DFT results

rhombohedral CrO12P3TiZn in R3c by r2SCAN+U → Bader volume averaged over Zn sites 10.1 Å^3, Bader volume averaged over Cr sites 7.5 Å^3, Bader volume averaged over Ti sites 6.8 Å^3, Bader volume averaged over P sites 2.8 Å^3, Bader volume averaged over O sites 15.0 Å^3
Sn5TeSe5 in C2/m by r2SCAN+rVV10 → Bader volume averaged over Sn sites 22.4 Å^3, Bader volume averaged over Te sites 32.8 Å^3, Bader volume averaged over Se sites 32.8 Å^3